Computed values

HSE06 with spin-orbit coupling where it matters, at 300 K run on Ag2 Al6 As1 P3 S4 (Pm), carriers: holes finished: m*_DOS,h (HSE06) = 0.96 m₀
DFT-HSE06 run on Bi1 Cu2 S2 Sb1 Se2 (Pmn2_1) finished: calculated electronic band gap = 1.21 eV
DFT-r2SCAN run on Lu5 Na3 O10 Rb2 (R-3m) finished: D_calc = 7.37 g/cm³, energy above the convex hull of competing phases = 14 meV/atom, cohesive energy (E_coh) = 5.74 eV per atom
DFT-r2SCAN run on Bi4 Ca1 O13 Si3 (P6_3) finished: net spin moment = 0.00 Bohr magnetons per atom
HSE06+D3 run on S5 Se1 W3 (Cmc2_1) finished: net spin moment = 0.00 Bohr magnetons per atom
DFT-r2SCAN run on K2NiF4-type Ca2GeO4 (I4/mmm) finished: net spin moment = 0.00 Bohr magnetons per atom
DD-r2SCANH with spin-orbit coupling run on Mg1 Mo1 O6 Pt1 (P312) finished: calculated electronic band gap = 2.72 eV
DFT-r2SCAN run on Ni3 Rh1 Te2 (P4mm) finished: net spin moment = 0.00 Bohr magnetons per atom